[r²SCAN, with a core hole] B5C36N5 (P1), element: N: average N 1s core-electron binding energy (CEBE) in the core-hole approach = 398.19 eV, largest N 1s core-level shift between any two sites = 0.71 eV